gas-phase dissociative ionization e⁻ + GeF4(thf) → GeF3(thf) + F⁺ + 2 e⁻, thf: tetrahydrofuran by B2GP-PLYP-D3(BJ)//ωB97X-D3(BJ) (remark: not checked against measurements) -> 0 K thermochemical limit for the reaction 22.68 eV
the reaction CHOH* → COH* + H* on Ni(111) by r2SCAN+rVV10//rev-vdW-DF2 (remark: not checked against measurements) -> reaction energy with each species adsorbed separately -0.68 eV
the reaction MoHCp2* → MoH(Cp)* + (Cp)* on Mo/N-terminated β-Mo2N(001) by harmonic transition-state theory on r2SCAN+rVV10//rev-vdW-DF2 (remark: the same calculation in rev-vdW-DF2 missed its lab check on barriers; no saddle, as the path falls straight to the products) -> log10(kf/s⁻¹) at 200 °C 12.6, log10(kf/s⁻¹) at 300 °C 12.6, log10(kf/s⁻¹) at 400 °C 12.7, 300 °C reverse rate constant per site at unit coverages, log10(k/s⁻¹) 8.9
aqueous cleavage of the Si-O bond of Si((CH2)3NH2)(OH)2-OSiH3 (a cluster model of a low-k film or a silane's monolayer) by water, 3 additional explicit water molecules, pure water, associative mechanism by ωB97M-V/SMD//B3LYP-D4 (remark: this method missed its lab check; the change with temperature is unreliable) -> activation free energy at 80 °C (largest rise from the reactants or any earlier minimum) 74.5 kJ mol⁻¹, log10 of the pseudo-first-order Eyring rate constant per bond in s⁻¹ at 80 °C in pure water 1.9, activation free energy at 160 °C (largest rise from the reactants or any earlier minimum) 88.9 kJ mol⁻¹, log10 of the pseudo-first-order Eyring rate constant per bond in s⁻¹ at 160 °C in pure water 2.2
hydroxylated rutile SnO2(110), with 4.7 terminal OH and 4.7 bridging OH per nm², (dimethylamino)trimethylsilane adsorbed, 1.29 nm² cell, gas at 10 Pa by transition-state theory on r2SCAN+rVV10 (remark: not checked against measurements; a lower, reacted state exists; sensitive to the slab's thickness) -> lg θeq for molecular adsorption at 250 °C, with no reactions considered -6.8
reaction of adsorbed H₂O with adsorbed Cl to form adsorbed HCl and adsorbed OH on the Si-terminated (112) surface of WSi₂ in the tetragonal structure by optB88-vdW//rev-vdW-DF2 (remark: the same calculation in rev-vdW-DF2 missed its lab check; a lower minimum lies just before the saddle) -> energy barrier measured from the isolated adsorbed reactants 0.27 eV
rutile GeO2 (P42/mnm), Cu migration by the interstitial mechanism, path: the lowest for long-range travel along one line, charge +2 by r2SCAN (remark: the supercell may bias an open shell's anisotropy; not checked against measurements) -> Em(ΔV/V0 = -1.5%, hydrostatic strain) 0.418 eV, Em(ΔV/V0 = +1.5%, hydrostatic strain) 0.396 eV, migration energy at -2% biaxial strain in the (001) plane 0.445 eV, migration energy at +2% biaxial strain in the (001) plane 0.344 eV, Em under [100] uniaxial stress at -1% strain (most favourable orientation) 0.470 eV, Em under [100] uniaxial stress at +1% strain (most favourable orientation) 0.455 eV
gas-phase dissociation HfCp2(OH)2 → HfCp2(OH) + OH by B2GP-PLYP-D3(BJ)//ωB97X-D3(BJ) (remark: not checked against measurements) -> bond dissociation energy D_0 4.87 eV
pristine Ru(0001), reaction RuCpEt(CO)2 → Ru(C5H5)Et(CO)* + CO* (RuCpEt(CO)2 = dicarbonyl(cyclopentadienyl)(ethyl)ruthenium) at a full inhibitor layer of acetylacetone (enol) (bound by Hacac → C5H7O2* + ½ H2; 2.5 per nm²), 1.57 nm² surface unit cell by optB88-vdW//r2SCAN+rVV10 (remark: not checked against measurements; the inhibitors move aside, over an unknown barrier) -> reaction energy from the separated reactants to the adsorbed products -0.27 eV
gas-phase reaction Ga(tBu)3 + H2O → Ga(tBu)2(OH) + isobutane by transition-state theory on PBE0-D3(BJ) (remark: not checked against measurements; the barrier from the reactants' complex may be much higher) -> log10 k_eff (s⁻¹) per molecule at 100 Pa co-reactant pressure and 200 °C -1.8, log10 k_eff (s⁻¹) per molecule at 100 Pa co-reactant pressure and 300 °C -1.1, log10 k_eff (s⁻¹) per molecule at 100 Pa co-reactant pressure and 400 °C -0.5
gas-phase reaction Ga(SiCl3)Cl2 → GaCl2 + SiCl3 by a collision-limit estimate on PBE0-D3(BJ) (remark: not checked against measurements) -> log10 of the upper limit to the high-pressure-limit rate constant (s⁻¹) at 200 °C -10.6, log10 of the upper limit to the high-pressure-limit rate constant (s⁻¹) at 300 °C -5.4, log10 of the upper limit to the high-pressure-limit rate constant (s⁻¹) at 400 °C -1.8
adsorbed OCH₃ on hydroxylated alpha-Al₂O₃(0001), 15.3 bridging OH/nm², 0.73 intact molecules per nm² by r2SCAN+rVV10 -> shortest O-H···O hydrogen bond length, from surface H to acceptor O 1.95 Å, largest C-H bond length change upon adsorption 0.050 Å, largest C-O bond length change upon adsorption -0.018 Å
wurtzite CoO(0001) with 5.7 bridging OH per nm² (a model of cobalt's native oxide), reaction C6H6N* + H2 → aniline + H* at a full inhibitor layer of aniline (bound by aniline + OH* → C6H6N* + H2O; 3.6 per nm²), 1.40 nm² cell, gas at 10 Pa by transition-state theory on r2SCAN+rVV10 (remark: this method missed its lab check on layers' densities and losses; includes a rearrangement of the surface; the reference surface relaxed to a lower form; the surface rearranged as it relaxed) -> Arrhenius Ea of the reaction from the adsorbed state at 250 °C 0.46 eV, log10 of the attempt frequency for reaction from the adsorbed state in s⁻¹ at 250 °C 11.1, log10 of the surface reaction rate constant relative to the adsorbed state, k in s⁻¹, T = 250 °C 6.7
Si(100)-(2×1) with two Cl atoms per dimer, one at each end, Hf atom (bonded to 4 F, and to 2 Cl of the surface) of intact adsorbed HfF4, surface coverage 0.85 nm⁻² by r2SCAN ΔSCF on r2SCAN+rVV10 geometries (remark: its lab check passed, but had no case like this; its calibration, in a metal, may not carry over; at best metastable, as a reacted form is lower; less sure, as electrons probably drifted into a level that the hole pulls down; less sure for a transition metal in a compound) -> Hf 4f7/2 core-level binding energy (CLBE, from the surface's pre-adsorption vacuum level, aligned to one measured peak) 22.96 eV
amorphous indium gallium zinc oxide with an atomic ratio of In:Ga:Zn = 2:2:1, Ga atom (bonded to 5 O at 1.86 to 2.06 Å) (the 3rd highest in coupling of 3 such), pristine, quenched model 5 by r2SCAN (remark: such values missed their lab check; a learned potential made the glass; the sign means little, as η is near 1) -> NQCC C_Q for Ga-71 -12.7 MHz, electric field gradient asymmetry parameter 0.99
cubic BAs (F-43m), interstitial Si, charge +2 by HSE06 (remark: from a small supercell, whose images affect the defect strongly) -> distance between Si and its 4 nearest B neighbours 2.08 Å, radial force constant kr between Si and each of its 4 nearest B neighbours 5.2 eV/Å², distance between Si and its 6 nearest As neighbours 2.54 Å, radial force constant kr between Si and each of its 6 nearest As neighbours 6.0 eV/Å²
single Cu adatom at a B-type step on Cu(111) with Ag in every other edge site by r2SCAN+rVV10 (remark: the adatom is metastable, as it's lower once it enters or rearranges the surface; the added element's arrangement is assumed) -> nearest-neighbor Cu distance at the step foot 2.35 Å, Bader charge at the foot of the step 0.02 e, magnitude of the Hirshfeld spin moment at the step's foot 0.00 μB
transition state of the gas-phase reaction HfCpCl3 + cyclo[OSiH2OSiH2OSiH2OSiH2] → Hf(OSiH2OSiH2OSiH2OSiH2(cyclo[CHCHCHCHCH]))Cl3, singlet path; second reactant: a molecular model of a siloxane ring of four Si; surface modeled: silica by ωB97X-D3(BJ) (remark: another of the model's groups binds in the highest saddle, which may lie too low) -> unsigned imaginary frequency νi 222 cm⁻¹, Hf···O separation in the additional bonding contact between the reactants 2.28 Å, Mayer bond order (MBO) of the additional Hf–O bond linking the reactants 0.33, sum of Hirshfeld atomic charges Σq over the fragment from reactant 1 0.09 e
AlN(0001) with 75% of the surface Al atoms bearing NH₂ and 25% bearing NH₃, reaction Mo(CO)6 → Mo(CO)5* + CO, surface cell area 1.00 nm², p = 10 Pa by transition-state theory on r2SCAN+rVV10 (remark: this method missed its lab check on sticking probabilities; the polar slab has an unscreened field) -> Arrhenius Ea of the reaction from the adsorbed state at 250 °C 1.40 eV, log10 of the attempt frequency for reaction from the adsorbed state in s⁻¹ at 250 °C 13.1, log10 of the surface reaction rate constant relative to the adsorbed state, k in s⁻¹, T = 250 °C -0.3, log10 of the backward rate constant (s⁻¹) at 250 °C 4.0, decadic logarithm of the reaction probability per incident molecule at 250 °C -13.6
amorphous In-Ga oxide (In:Ga = 3:1), Ga atom (bonded to 4 O at 1.81 to 1.89 Å) (the higher in coupling of 2 such), defect-free, quenched sample 1 by HSE06 on r2SCAN geometries (remark: such values missed their lab check; a learned potential made the glass) -> NQCC C_Q for Ga-71 19.6 MHz
amorphous Ta₂O₅ surface bearing 4.7 OH groups per nm², trichloro(cyclopentadienyl)hafnium adsorbed, 1.27 nm² surface unit cell by r2SCAN+rVV10 (remark: not checked against measurements; includes a surface proton's move; one patch of a glass that a learned potential made; the slab has a lower form) -> molecular ΔE_ads (negative for binding) -2.05 eV
hydroxylated monoclinic HfO2(-111), with 2.3 terminal OH and 2.3 bridging OH per nm², surface O atom (bonded to O and 3 Hf; 2.2 Å below the adsorbate-free surface's top heavy atom; one of 2 alike) beside reacted ClF3 (split into ClF2 (on Hf) and F (on Hf)), coverage 0.76 per nm² by HSE06 ΔSCF on r2SCAN+rVV10 geometries (remark: its lab check passed, but had no case like this; other products may be lower; less sure, as electrons probably drifted into a level that the hole pulls down) -> O 1s core-level binding energy (CLBE, from the surface's pre-adsorption vacuum level, aligned to one measured peak) 537.73 eV, O 1s chemical shift referenced to the substrate's own O 1s line 2.53 eV
otherwise H-covered 4H-SiC(000-1) with bilayer steps, reaction SiH2Cl* + H* → SiH2* + HCl(g) (elimination from an adsorbed fragment; the group's Cl leaves with the other site's H, and its Si atom bonds to that site) at an atom of a step's edge and the lower terrace's nearest (Si-SiH2Cl and C-H), 2.62 nm² cell by ωB97M-V//r2SCAN+rVV10 with a CCSD(T) cluster correction (remark: not checked against measurements) -> activation energy Ea 3.22 eV, ΔE‡_rev (adsorbed products) 1.75 eV
InGaZnO₄ in the amorphous state, Zn atom (with a share of the trapped electrons; neighbours O at 1.94, 2.03 and 2.13 Å; nearest metal Zn at 2.48 Å; 6.02 Å from the defect) at interstitial H (charge -1; as a hydroxyl; nearest metals Zn at 2.3 Å, In at 2.4 Å, Zn at 2.4 Å, Zn at 2.5 Å and Zn at 2.8 Å) by r2SCAN ΔSCF (remark: not checked against measurements; a learned potential made the glass; it may ionize in a larger cell; metals trap two of the electrons, and in HSE06 such forms are almost never as stable as charge +1; includes a lasting rearrangement of the glass; without the cell's charged background, about 0.2 eV higher per unit of positive charge) -> EB(Zn 2p) − ⟨EB(Zn 2p, defect-free film)⟩ -0.87 eV
Co(CH2CHCH2)(CO)3 adsorbed on Co/Si-terminated CoSi(100) precovered with 3.8 CO per nm², 1.56 nm² cell by optB88-vdW//rev-vdW-DF2 (remark: the same calculation in rev-vdW-DF2 missed its lab check on clean surfaces) -> E_ads (negative if bound) -2.17 eV
amorphous Ga2O3, O atom (neighbours Ga at 1.77 Å (which has 4 O), Ga at 1.78 Å (3 O); 3.28 Å from the defect) at an O vacancy (charge +1; the missing O was bonded to 4 Ga; nearest metals Ga at 1.7 Å, Ga at 2.1 Å, Ga at 2.2 Å, Ga at 2.3 Å and Ga at 3.3 Å) by HSE06 on r2SCAN geometries (remark: not checked against measurements; a learned potential made the glass; this form is never the stable one in HSE06) -> A_iso(¹⁷O) -25.3 MHz, ¹⁷O hyperfine tensor eigenvalue closest to zero -15.0 MHz, principal ¹⁷O hyperfine coupling constant of intermediate magnitude -16.0 MHz, principal value of A(¹⁷O) with the largest magnitude -44.8 MHz
first transition state in the aqueous oxidation of the Si-H bond of Si(SiH3)(CH3)(OH)-H (a cluster model of silicon with carbon) by peracetic acid, 3 further explicit waters, etchant at 1 mol/L, multistep oxidation; at this point: Si-O forms by B3LYP-D4/C-PCM -> r(Si–H_leaving) 1.514 Å, imag. freq. (abs. value) 71 cm⁻¹, r(Si–O, forming) 2.425 Å, angle of the bond being formed to the leaving-group bond 170 deg
P–O bond cleavage in PH(O)(OCH₂CH₃)-OCH₂CH₃ via acid hydrolysis with H₃O⁺ in water, with 3 extra explicit water molecules and 1 M etchant, via an associative route by ωB97M-V/SMD//B3LYP-D4 (remark: this method missed its lab check; a structure keeps a stray imaginary mode; probably too high, as the hydronium must stay beside the bond) -> electronic energy of the exit-channel complex relative to the separated-reactant asymptote -51.0 kJ mol⁻¹
surface-fluorinated monoclinic HfO₂(-111) (F coverage: 18.3 atoms/nm²), reaction Hf* + 4 F* + 3 Ga(NMe2)3(g) → Hf vacancy + HfF(NMe2)3(g) + 3 GaF(NMe2)2(g) at a top Hf atom (originally bonded to already come out onto the surface, 6.3 Å from its site, and has 6 F), rebuilt surface, 1.31 nm² simulation cell by ωB97M-V//r2SCAN+rVV10 (remark: r2SCAN+rVV10 missed its lab check on which materials etch; the surface has many rebuilt forms, and lower ones may exist; the surface is metastable, as it has a lower form) -> overall reaction energy per atom removed 4.28 eV
solid C14H42Si7 (SMILES C[Si](C)(C)[Si]1([Si](C)(C)C)[Si](C)(C)[Si](C)(C)[Si](C)(C)[Si]1(C)C), crystallizing as discrete molecules in C2, with Z = 2 for the primitive cell by rev-vdW-DF2 (remark: this method missed its lab check on differences between like compounds; this functional's sublimation energies depend on the pseudopotentials) -> static energy of sublimation ΔE_sub, phonons and molecular vibrations excluded 121.4 kJ mol⁻¹, approximate solid-to-gas enthalpy change at 298 K (static energy change − 2RT) 116.4 kJ mol⁻¹, cohesive energy of the crystal relative to unrelaxed molecules 126.9 kJ mol⁻¹, ΔE_relax (isolated molecule, crystal geometry → optimized geometry) -5.5 kJ mol⁻¹
Al on In's site near the interface of amorphous Al2O3 on bixbyite In2O3(001), 1.1 Å into the bixbyite In2O3 from interface 1 by r2SCAN (remark: one site in one model; shallow levels aren't counted) -> lowest-energy charge state when the Fermi level lies at the valence band edge of bixbyite In₂O₃ 1 e, energetically favored defect charge for a Fermi energy at the bottom of the bixbyite In₂O₃ conduction band 0.00 e
Si-O bond breaking by NH₃(aq) in SiO₂ modeled as a Si(OH)₂F-OSiH₃ cluster, with 3 extra explicit water molecules and 1 M etchant, via an associative route by ωB97M-V/SMD//B3LYP-D4 (remark: this method missed its lab check) -> ΔE_elec of the reactant complex vs. separated reactants -59.8 kJ mol⁻¹, electronic energy of the first saddle point (Si–N bond formation) measured from the separated reactants -29.3 kJ mol⁻¹, first-intermediate (adduct) electronic energy relative to the free reactants -64.3 kJ mol⁻¹, electronic energy change from the separated reactants to the second transition state, in which a new Si–O bond is formed -16.8 kJ mol⁻¹, electronic energy of the adduct intermediate IM2 with respect to the separated reactants -28.1 kJ mol⁻¹, ΔE(TS3) vs. separated reactants (3 H transfers) 14.0 kJ mol⁻¹